HSE06@PBE run on MoSe2, 2D sheet, under an in-plane biaxial strain of -1% finished: E_vac − E_VBM = 5.35 eV
DFT-PBEsol run on Pt3TeSSe4, 2D sheet, uniaxially strained by +1.6% along a shortest lattice vector, transverse dimensions unchanged (remark: doubtful) finished: E_vac − E_VBM = 5.80 eV
DFT-PBEsol run on BiSbSe3, 2D sheet finished: E_vac − E_VBM = 5.78 eV
HSE06@PBE run on InSbSeTe2, 2D sheet (remark: doubtful) finished: E_vac − E_VBM = 5.19 eV
DFT-PBE run on WMoSe4, sheet, +1% biaxial strain in its plane finished: E_vac − E_VBM = 5.26 eV
AM05 run on Sn3ZrS7Se, 2D sheet finished: E_vac − E_VBM = 6.41 eV
DFT-r2SCAN run on GaTlSe2, 2D sheet (remark: doubtful) finished: E_vac − E_VBM = 5.37 eV
DFT-PBEsol run on GaInSSe, 2D sheet, under an in-plane biaxial strain of +1.5% finished: E_vac − E_VBM = 5.91 eV
DFT (LDA) run on BiSbSTe2, sheet (remark: doubtful) finished: E_vac − E_VBM = 5.94 eV
DFT (LDA) run on AsSb3Se3Te3, 2D sheet (remark: doubtful) finished: E_vac − E_VBM = 5.34 eV
DFT-HSE06 run on InBi2SbTe6, 2D sheet (remark: doubtful) finished: E_vac − E_VBM = 5.68 eV
DFT (LDA) run on MoSSe, 2D sheet (remark: doubtful) finished: E_vac − E_VBM = 5.72 eV
DFT-PBEsol run on GeSe, 2D sheet, under an in-plane biaxial strain of +1.5% finished: E_vac − E_VBM = 4.52 eV
DFT-HSE06 run on ordered Zr0.25Hf0.75S2, 2D sheet, at the lattice parameters of ZrPb3S8 finished: E_vac − E_VBM = 7.25 eV
DFT-PBEsol run on LiGaBr4, sheet finished: E_vac − E_VBM = 7.02 eV
DFT-PBEsol run on InS, 2D sheet, -1.2% uniaxial strain along the shortest lattice vector finished: E_vac − E_VBM = 6.42 eV
DFT-r2SCAN run on SnSSe, 2D sheet, uniaxial strain of -1.5% in the sheet plane, transverse to the shortest primitive vector (remark: doubtful) finished: E_vac − E_VBM = 6.57 eV
DFT-PBE run on SnO, sheet finished: E_vac − E_VBM = 5.09 eV
DFT-r2SCAN run on PtSe2, 2D sheet finished: E_vac − E_VBM = 5.99 eV
DFT-PBEsol run on ordered TiS1.5Se0.5, 2D sheet finished: E_vac − E_VBM = 6.22 eV
DFT-PBEsol run on WMoS4, sheet, +1.5% uniaxial strain in its plane, at right angles to a shortest lattice vector finished: E_vac − E_VBM = 5.85 eV
DFT-HSE06 run on HfS2, 2D sheet finished: E_vac − E_VBM = 6.90 eV
DFT-PBE run on MoW2Te2SSe3, 2D sheet, under an in-plane biaxial strain of -1.5% (remark: doubtful) finished: E_vac − E_VBM = 4.87 eV
HSE06@PBE run on Pb3CdO4, 2D sheet, under an in-plane biaxial strain of +2.4% (remark: doubtful) finished: E_vac − E_VBM = 5.13 eV
DFT-PBE run on GaTe, 2D sheet finished: E_vac − E_VBM = 4.95 eV
DFT (LDA) run on Sb2S3, 2D sheet finished: E_vac − E_VBM = 5.55 eV
PBE+D3(BJ)+SOC run on Sb2SeTe2, 2D sheet (remark: doubtful) finished: E_vac − E_VBM = 5.33 eV
r2SCAN+rVV10 run on ordered GeTe0.75Se0.25, 2D sheet finished: E_vac − E_VBM = 4.38 eV
r2SCAN+D3(BJ) run on Ga4TeSeS2, sheet, +4% biaxial strain in its plane (remark: doubtful) finished: E_vac − E_VBM = 6.17 eV
DFT (LDA) run on CdGeCl6, 2D sheet finished: E_vac − E_VBM = 7.61 eV
DFT-PBE run on NiClI, 2D sheet, under an in-plane biaxial strain of +1.2% (remark: doubtful) finished: E_vac − E_VBM = 4.85 eV
revPBE run on ordered MoS1.5Se0.5, 2D sheet, under an in-plane biaxial strain of +1% (remark: doubtful) finished: E_vac − E_VBM = 5.33 eV